Calculated properties

Task: estimate the PET-OMat-S (machine-learned potential) result for Pd2LaGeSb [No. 129].
Answer: formation energy -0.90 eV/atom

Q: What does RPA@r2SCAN give for Ta3TiRu4 intermetallic [No. 229]?
A: The formation energy is -0.42 eV/atom.